DFT results

Compound	System	Theory	Remark	¹⁷O quadrupole coupling C_Q (eQV_zz/h) [MHz]
reduced-density amorphous InGaZnO₄ (ρ = 5.53 g cm⁻³)	O atom (bonded to 1 In and 2 Zn; 3.29 Å from the defect) at an O vacancy (charge 0; the missing O was bonded to 2 Ga and 2 Zn; nearest metals Ga at 1.2 Å, Zn at 1.8 Å, Zn at 1.9 Å, Ga at 2.6 Å and Ga at 2.9 Å)	LAK on r²SCAN geometries	such values missed their lab check; a learned potential made the glass	4.42